First-principles data

Q: What does GGA-PBE give for TiMoGe2 (P-6m2)?
A: The B_0 is 144 GPa.